Task: estimate the r²SCAN result for Sr₂PdRhN₂ [Pmmm].
Answer: mean Bader effective charge QB of Sr 1.45 e, mean Bader effective charge QB of Pd -0.10 e, mean Bader effective charge QB of Rh -0.18 e and mean Bader effective charge QB of N -1.31 e

Task: estimate the r2SCAN+rVV10 result for RbNaBeCl₄ [P2₁/m].
Answer: electron effective mass at 17° from the c axis 0.41 m_e, electron effective mass at 17° from the normal to the bc plane 0.43 m_e and conduction-band effective mass along b 0.44 m_e

Task: estimate the r²SCAN result for strontium vanadate fluorapatite (Sr₅V₃O₁₂F).
Answer: energy spacing of the two uppermost valence bands 0.00 eV

Q: What does r2SCAN+rVV10 give for C₂₀H₁₀Br₂N₂ [C2/c]?
A: The average atomic basin volume of carbon from Bader analysis is 9.9 Å3, the average atomic basin volume of hydrogen from Bader analysis is 6.4 Å3, the average atomic basin volume of nitrogen from Bader analysis is 15.2 Å3 and the average atomic basin volume of bromine from Bader analysis is 36.1 Å3.

Task: estimate the r²SCAN result for TaNb₆Ru₅ [Cmmm].
Answer: theoretical Eg (with SOC) 0.00 eV

Q: What does r²SCAN give for CsLi2(SH)3 [P21/m]?
A: The band gap pressure coefficient is 0.4 meV/GPa, the theoretical slope of Eg versus the natural logarithm of volume is -0.01 eV, the theoretical V(∂Eg^dir/∂V) is -0.07 eV and the modulus of hydrostatic compression is 13.4 GPa.

Task: estimate the HSE result for LiMg₂AtO₆ [R3].
Answer: theoretical lowest direct bandgap 3.05 eV, theoretical Eg (with SOC) 2.99 eV and theoretical smallest direct gap including spin–orbit coupling (SOC) 3.08 eV

Q: What does r²SCAN give for SrPtSbO6 [P312]?
A: The DOS at the Fermi level (SOC included) is 0.50 per eV per atom.

Task: estimate the r2SCAN + spin-orbit coupling result for TlSe-type TlInS₂.
Answer: energy separation of the spin-split valence bands 0.00 meV, linear-in-k valence-band spin-splitting parameter 0.00 eV Å, conduction-band spin splitting 0.00 meV and spin-splitting parameter α of the conduction band 0.00 eV Å

Q: What does r2SCAN+U give for BaAcCrO₄ [I4mm]?
A: The maximum spin moment within an atomic sphere is 2.39 Bohr magnetons.

Task: estimate the r²SCAN result for Pt2CuZn4 [P21/c].
Answer: DOS at the Fermi level (SOC included) 0.26 per eV per atom and cohesion energy calculated with SO coupling 3.20 eV per atom

Task: estimate the r2SCAN+rVV10 result for La₆Co₂Pd [P3̄1m].
Answer: unscreened plasma energy of the conduction electrons 3.00 eV, lowest unscreened intraband plasma energy over electric-field directions 2.86 eV, lowest-energy plasmon 10.50 eV, plasmonic quality factor −ε1/ε2 at 633 nm 0.13, solar-weighted absorptance of an optically thick sample 40 % and visible light transmission (VLT) through a 10 nm film 27 %

Q: What does r²SCAN give for NbAgAu₂ [P4/mmm]?
A: The shear modulus is 42.2 GPa, the modulus of elasticity in tension is 116 GPa, the Poisson's coefficient ν is 0.37, the calculated density is 14.2 g/cm^3, the modulus of hydrostatic compression is 149 GPa and the universal anisotropy index A^U is 0.69.

Task: estimate the r2SCAN+rVV10 result for RuC₄O₄F₆ [P1̄].
Answer: stiffness matrix element C11 47.6 GPa, stiffness matrix element C12 7.7 GPa, stiffness matrix element C13 10.1 GPa, stiffness matrix element C22 28.8 GPa, stiffness matrix element C23 9.1 GPa and stiffness matrix element C33 17.6 GPa

Q: What does r2SCAN+U give for HgNiOsO₆ [P312]?
A: The Weiss temperature is -56 K.

Q: What does r2SCAN+U give for quadruple perovskite CeCu₃Mn₄O₁₂?
A: The theoretical VBM–CBM gap is 0.00 eV.